First-principles data

| compound | symmetry | system | functional | result |
|---|---|---|---|---|
| Zn4S3Se | Cm | - | r2SCAN | volume 20.3 Å³ per atom |
| CuSeO4 | P-1 | substitutional H impurity at the O site (H_{O}) (site 2 of 4), 1 of 24 replaced | r2SCAN | net spin moment of the cell 5 μB; largest spin moment on one atom 0.704 μB |
| orthorhombic In2Ba2O5 | - | substitutional Si impurity at the In site (Si_{In}) (6-fold site), 1 of 8 replaced | r2SCAN | substitution energy -1.62 eV |
| GaIn5N4As2 | P1 | substitutional Ge impurity at the As site (Ge_{As}) (next to 1 Ga and 3 In), 1 of 4 replaced | r²SCAN+rVV10 | density of states within about 0.4 eV of the Fermi level 0.067 states/eV per atom |